{"compound": "γ-Y2Si2O7", "space_group": "No. 14", "method": "PBEsol", "remark": "without LO-TO splitting", "maximum zone-center phonon frequency (no LO-TO splitting) [cm-1]": 1102}
{"compound": "PdNiIn2", "space_group": "Fm-3m", "method": "PBEsol", "remark": "without LO-TO splitting", "maximum zone-center phonon frequency (no LO-TO splitting) [cm-1]": 160}
{"compound": "TiSiC2", "space_group": "No. 115", "method": "r2SCAN", "remark": "without LO-TO splitting", "maximum zone-center phonon frequency (no LO-TO splitting) [cm-1]": 825}
{"compound": "SrCaSTe", "space_group": "No. 160", "method": "optB88-vdW", "remark": "without LO-TO splitting", "maximum zone-center phonon frequency (no LO-TO splitting) [cm-1]": 219}
{"compound": "AlIn4P4As", "space_group": "No. 44", "system": "biaxially strained by -1.5% in the (010) plane", "method": "r2SCAN", "remark": "without LO-TO splitting", "maximum zone-center phonon frequency (no LO-TO splitting) [cm-1]": 408}
{"compound": "Ag3Ba2P", "space_group": "No. 25", "method": "PBEsol", "remark": "without LO-TO splitting", "maximum zone-center phonon frequency (no LO-TO splitting) [cm-1]": 261}
{"compound": "CdZn3Pd3Ba3Si2", "space_group": "No. 8", "method": "r2SCAN", "remark": "without LO-TO splitting", "maximum zone-center phonon frequency (no LO-TO splitting) [cm-1]": 293}
{"compound": "VFeCoGa", "space_group": "F-43m", "method": "SevenNet-0 (machine-learned potential)", "remark": "without LO-TO splitting", "maximum zone-center phonon frequency (no LO-TO splitting) [cm-1]": 204}
{"compound": "Pd2Nb5Hf", "space_group": "No. 71", "system": "biaxially strained by +1% in the (100) plane", "method": "PBEsol", "remark": "without LO-TO splitting", "maximum zone-center phonon frequency (no LO-TO splitting) [cm-1]": 220}
{"compound": "PdCuAl2", "space_group": "Fm-3m", "method": "PET-OMAD-S (machine-learned potential)", "remark": "without LO-TO splitting", "maximum zone-center phonon frequency (no LO-TO splitting) [cm-1]": 277}
{"compound": "VMo3Cu4Al4", "space_group": "I4mm", "method": "r2SCAN", "remark": "without LO-TO splitting", "maximum zone-center phonon frequency (no LO-TO splitting) [cm-1]": 320}
{"compound": "Bi2Ba3", "space_group": "No. 164", "method": "PBEsol", "remark": "without LO-TO splitting", "maximum zone-center phonon frequency (no LO-TO splitting) [cm-1]": 96}
{"compound": "VZnAg2Te4", "space_group": "No. 82", "method": "PET-OMat-S (machine-learned potential)", "remark": "without LO-TO splitting", "maximum zone-center phonon frequency (no LO-TO splitting) [cm-1]": 263}
{"compound": "SnCsCO3F", "space_group": "No. 187", "method": "PBEsol", "remark": "without LO-TO splitting", "maximum zone-center phonon frequency (no LO-TO splitting) [cm-1]": 1412}
{"compound": "TiCs2F6", "space_group": "No. 164", "system": "at the lattice parameters of Cs2HfF6", "method": "PBEsol", "remark": "doubtful: two programs disagree under PBEsol; without LO-TO splitting", "maximum zone-center phonon frequency (no LO-TO splitting) [cm-1]": 570}
{"compound": "beta-Ag2CdI4", "space_group": "No. 121", "method": "r2SCAN", "remark": "without LO-TO splitting", "maximum zone-center phonon frequency (no LO-TO splitting) [cm-1]": 141}
{"compound": "MgZnSeTe", "space_group": "R3m", "method": "r2SCAN", "remark": "without LO-TO splitting", "maximum zone-center phonon frequency (no LO-TO splitting) [cm-1]": 270}
{"compound": "Au2SiS3", "space_group": "Cc", "method": "r2SCAN", "remark": "without LO-TO splitting", "maximum zone-center phonon frequency (no LO-TO splitting) [cm-1]": 579}
{"compound": "Ga3InN3Sb", "space_group": "No. 156", "method": "PBEsol", "remark": "without LO-TO splitting", "maximum zone-center phonon frequency (no LO-TO splitting) [cm-1]": 663}
{"compound": "AcK2SbSe4", "space_group": "No. 10", "method": "PET-OMat-S (machine-learned potential)", "remark": "without LO-TO splitting", "maximum zone-center phonon frequency (no LO-TO splitting) [cm-1]": 159}
{"compound": "Mo2ZrSiC4", "space_group": "No. 156", "method": "PBEsol", "remark": "without LO-TO splitting", "maximum zone-center phonon frequency (no LO-TO splitting) [cm-1]": 753}
{"compound": "MnVCs2F6", "space_group": "No. 225", "method": "PBEsol", "remark": "without LO-TO splitting", "maximum zone-center phonon frequency (no LO-TO splitting) [cm-1]": 411}
{"compound": "Au2Hf", "space_group": "No. 191", "system": "at the lattice parameters of HfCu2", "method": "PET-OMat-S (machine-learned potential)", "remark": "without LO-TO splitting", "maximum zone-center phonon frequency (no LO-TO splitting) [cm-1]": 272}
{"compound": "Zn3TeS2", "space_group": "No. 24", "method": "Stillinger-Weber (force field)", "remark": "without LO-TO splitting", "maximum zone-center phonon frequency (no LO-TO splitting) [cm-1]": 473}
{"compound": "Cd2Al2O5", "space_group": "Ima2", "method": "r2SCAN+D3(BJ)", "remark": "without LO-TO splitting", "maximum zone-center phonon frequency (no LO-TO splitting) [cm-1]": 832}
{"compound": "ScAl2N3", "space_group": "P3m1", "system": "at 8 GPa", "method": "PBEsol", "remark": "without LO-TO splitting", "maximum zone-center phonon frequency (no LO-TO splitting) [cm-1]": 804}
{"compound": "Ga4V2Ag", "space_group": "No. 139", "method": "PBEsol", "remark": "without LO-TO splitting", "maximum zone-center phonon frequency (no LO-TO splitting) [cm-1]": 287}
{"compound": "Al2PdCuTa2", "space_group": "No. 12", "method": "EAM (force field)", "remark": "doubtful: it relaxed to a cell whose proportions differ from the given one's by over 8%; without LO-TO splitting", "maximum zone-center phonon frequency (no LO-TO splitting) [cm-1]": 434}
{"compound": "BiLi2NaBr6", "space_group": "No. 148", "system": "biaxially strained by +2.25% in the (0001) plane", "method": "PBEsol", "remark": "without LO-TO splitting", "maximum zone-center phonon frequency (no LO-TO splitting) [cm-1]": 248}
{"compound": "PdNb2", "space_group": "No. 69", "system": "(100) in-plane biaxial strain of +1%, no out-of-plane cell relaxation", "method": "r2SCAN", "remark": "without LO-TO splitting", "maximum zone-center phonon frequency (no LO-TO splitting) [cm-1]": 218}
{"compound": "L21 SnCo2Mn", "system": "biaxially strained by -3% in the (001) plane", "method": "PBEsol", "remark": "without LO-TO splitting", "maximum zone-center phonon frequency (no LO-TO splitting) [cm-1]": 264}
{"compound": "SnHgAg2STe3", "space_group": "No. 8", "system": "under 4 GPa", "method": "PBEsol", "remark": "without LO-TO splitting", "maximum zone-center phonon frequency (no LO-TO splitting) [cm-1]": 325}